DFT results

Formula & Space group & Theory & Volume per atom [Å³ per atom] \\
\hline
Ba4N4ClF & C2 & PET-MAD-S 1.6 (machine-learned potential) & 22.6 \\